compound, space group, method, result
SrPaO2N, I4/mcm, r2SCAN shifted to the HSE06 gap + SOC, long-wavelength refractive index 2.15; high-frequency dielectric constant ε_∞ 4.61; RI at 589 nm 2.20; long-wavelength refractive-index anisotropy 0.296; birefringence at 589 nm 0.328; Abbe coefficient 29
CaIn2N2, R-3m, r2SCAN meta-GGA, shear modulus 34.7 GPa; Young modulus 93.6 GPa; Poisson's coefficient ν 0.35; density 6.28 g/cm³; bulk modulus 103 GPa; universal elastic anisotropy (A_U) 11
C16H14BrCuN2O, P-1, HSE06 hybrid DFT, calculated min. direct gap 1.60 eV; calculated E_g (with SOC) 1.56 eV
ordered Sr0.5Ca0.5Se, R-3m, r2SCAN+rVV10, hole effective mass in the ab plane 0.80 m₀; hole mass parallel to the c-axis 0.78 m₀